Calculated properties

According to DFT (PBEsol), Ni substituting for Co (Ni$_{\mathrm{Co}}$) (site 2 of 3) in CoFe (P3m1, No. 156) (with 16.7% nickel) has an average DOS within approximately ±0.4 eV of the Fermi level of 1.406 states/eV per atom, a spin polarization ratio near the Fermi energy of -12.57 %, a net spin magnetic moment per cell of 20.69 μB and a maximum local spin moment of 2.223 μB.
According to SevenNet-l3i5 (machine-learned potential), Ge$_{4}$Hf$_{4}$Sc$_{3}$Si$_{4}$Zr (Cm, No. 8) has an E$_{f}$ of -0.8 eV atom⁻¹.